- 4H-CSi, aluminum substitutional on silicon adjacent to the fluorine interstitial, on the hexagonal site of Si, net spin 0 μB at charge 0 and 1 μB at charge -1, in a metastable form at charge 0: r2SCAN meta-GGA (remark: a lower electronic state was found; one charge is never the lowest (negative U); from an extrapolated curve; such values missed their lab check) relaxation energy in charge state -1, from the equilibrium geometry of charge state 0 3.85 eV
- monoclinic HfO2 [P21/c], F on O's site next to Lu on Hf's site, on the O site with 3 Hf neighbours at a mean 2.08 Å, net spin 0 μB at charge 0 and 1 μB at charge -1: r2SCAN meta-GGA (remark: depends on the cell's size; one charge would lose its carrier to a band; from an extrapolated curve; such values missed their lab check) relaxation energy in charge state -1, from the equilibrium geometry of charge state 0 0.39 eV, Huang–Rhys factor S for relaxation in charge state -1 from the geometry of charge state 0 8.1
- beta-Ga₂O₃ [C2/m], calcium substitutional on gallium adjacent to an oxygen vacancy defect, on the Ga site with 4 O neighbours at a mean 1.84 Å and the O site with 3 Ga neighbours at a mean 1.91 Å, net spin 2 μB at charge +3 and 1 μB at charge +2: DD-r2SCAN (remark: such values missed their lab check) relaxation energy in charge state +3, from the equilibrium geometry of charge state +2 1.35 eV, Huang–Rhys factor S for relaxation in charge state +3 from the geometry of charge state +2 37, effective phonon energy ħΩ in charge state +3, along the +3/+2 configuration coordinate 32 meV, relaxation energy in charge state +2, from the equilibrium geometry of charge state +3 1.52 eV, Huang–Rhys factor S for relaxation in charge state +2 from the geometry of charge state +3 37, effective phonon energy ħΩ in charge state +2, along the +3/+2 configuration coordinate 37 meV
- sapphire (Al₂O₃), germanium substitutional on aluminum adjacent to an oxygen vacancy defect, net spin 0 μB at charge +3 and 1 μB at charge +2, in a metastable form at charge +2: HSE06 hybrid DFT (remark: one charge is never the lowest (negative U); the pair isn't bound at some charges; such values missed their lab check) relaxation energy in charge state +3, from the equilibrium geometry of charge state +2 1.62 eV, Huang–Rhys factor S for relaxation in charge state +3 from the geometry of charge state +2 29, effective phonon energy ħΩ in charge state +3, along the +3/+2 configuration coordinate 49 meV, relaxation energy in charge state +2, from the equilibrium geometry of charge state +3 1.60 eV, Huang–Rhys factor S for relaxation in charge state +2 from the geometry of charge state +3 28, effective phonon energy ħΩ in charge state +2, along the +3/+2 configuration coordinate 49 meV
- Si, substitutional arsenic dopant adjacent to a silicon self-interstitial, net spin 0 μB at charge +3 and 1 μB at charge +2: DD-r2SCAN (remark: one charge is never the lowest (negative U); the pair isn't bound at some charges; such values missed their lab check) relaxation energy in charge state +3, from the equilibrium geometry of charge state +2 0.36 eV, Huang–Rhys factor S for relaxation in charge state +3 from the geometry of charge state +2 18, effective phonon energy ħΩ in charge state +3, along the +3/+2 configuration coordinate 21 meV, relaxation energy in charge state +2, from the equilibrium geometry of charge state +3 0.26 eV, Huang–Rhys factor S for relaxation in charge state +2 from the geometry of charge state +3 12, effective phonon energy ħΩ in charge state +2, along the +3/+2 configuration coordinate 21 meV